hydroxyl-covered α-Al2O3(0001) surface bearing 15.3 bridging OH groups nm⁻², reaction Ni(CO)4 → Ni(CO)3* + CO (neutral ligand's displacement), 1.37 nm² supercell; transition-state theory on rev-vdW-DF2//r2SCAN+rVV10 (remark: not checked against measurements); base-10 logarithm of the rate constant (s⁻¹) at 300 °C, with the adsorbed state as the initial state 5.2; base-10 logarithm of the rate constant (s⁻¹) at 400 °C, with the adsorbed state as the initial state 6.6
α-cristobalite SiO2(101) with 4.9 single silanols per nm², etch step (*NH)2(*O)SiF + HF(g) + H2O(g) → (*NH)2SiF2 + *OH + H2O(g) (HF breaking the Si-O back bond, with H2O as the proton's relay; NH in place of two of the site's O neighbours), 1.63 nm² cell; transition-state theory on rev-vdW-DF2//r2SCAN+rVV10 (remark: r2SCAN+rVV10 missed its lab check on barriers; a lower path may exist); log10 of the forward rate constant (s⁻¹) at 25 °C, starting from the adsorbed reactant -20.6; log10 of the forward rate constant (s⁻¹) at 250 °C, starting from the adsorbed reactant -7.1; log10 of the forward rate constant (s⁻¹) at 600 °C, starting from the adsorbed reactant 0.1
Ge(100)-(2×1), with one SH and one H on each dimer, and every SH on the same side of the row, reaction S-H* + SiH3(NiPr2) → S-SiH3* + HNiPr2 (first ligand exchange), 1.28 nm² cell; transition-state theory on ωB97M-V//r2SCAN+rVV10 (remark: r2SCAN+rVV10 missed its lab check on barriers); base-10 logarithm of the rate constant (s⁻¹) at 100 °C, with the adsorbed state as the initial state 5.7; base-10 logarithm of the rate constant (s⁻¹) at 200 °C, with the adsorbed state as the initial state 7.1; base-10 logarithm of the rate constant (s⁻¹) at 300 °C, with the adsorbed state as the initial state 7.9; base-10 logarithm of the rate constant (s⁻¹) at 400 °C, with the adsorbed state as the initial state 8.5
amorphous Si3N4 substrate covered with NH2 at 4.3 per nm² and NH at 4.3 per nm², etch step (*N)2SiF2 + HF(g) → (*N)SiF3 + *NH (HF breaking the Si-N back bond; once the site has reacted with 1 HF), Si site with initial bond lengths Si-F 1.59, 1.61 Å and Si-N 1.73, 1.75 Å, breaking the 1.73 Å bond, 1.16 nm² cell; transition-state theory on RPBE//r2SCAN+rVV10 (remark: r2SCAN+rVV10 missed its lab check on barriers; a proton is already shared or passed in the adsorbed state; its edge-sharing tetrahedra may be unusually reactive; one patch of a glass that a learned potential made; one site of one small amorphous model; the surface is metastable, as it has a lower form); log10 of the forward rate constant (s⁻¹) at 25 °C, starting from the adsorbed reactant -12.5; log10 of the forward rate constant (s⁻¹) at 250 °C, starting from the adsorbed reactant -1.5; log10 of the forward rate constant (s⁻¹) at 600 °C, starting from the adsorbed reactant 4.3